DFT results

1. rhombohedral AlPO4 (aluminum phosphate) (space group R3m, #160): r2SCAN calculated energy gap 5.9 eV; vs lab value: AlPO4 (phase not stated): optical gap 8.1 eV
2. Sc4Mn (space group I4/m), no spin: r2SCAN calculated energy gap 0.0 eV
3. monoclinic LuTh3Cr8Al6C6 (space group Cm, #8): r2SCAN calculated energy gap 0.0 eV
4. Cd4TeSe3 (space group P-4m2): HSE06 calculated energy gap 1.4 eV
5. orthorhombic rubidium copper cobalt oxide RbCuCoO2 (space group Pbcn, #60): r2SCAN+U calculated energy gap 1.5 eV
6. hexagonal WPN3 (space group P-6m2, #187): HSE06 calculated energy gap 1.8 eV
7. orthorhombic strontium cadmium hafnium oxide SrCdHf2O6 (space group Cmcm, #63): HSE06 calculated energy gap 4.7 eV
8. Sc2V5Co6Sb7 (space group I-4m2): PBEsol calculated energy gap 0.0 eV
9. monoclinic NbMoO2Br4 (space group C2/c, #15): r2SCAN+U+rVV10 calculated energy gap 0.8 eV
10. monoclinic sodium zinc iron oxide NaZnFeO3 (space group Cc, #9): HSE06 calculated energy gap 4.0 eV
11. orthorhombic manganese vanadium iodide Mn2VI6 (space group Pnnm, #58): HSE06 calculated energy gap 3.1 eV
12. orthorhombic Ca2As2O7 (calcium pyroarsenate) (space group Imma, #74): HSE06 calculated energy gap 3.0 eV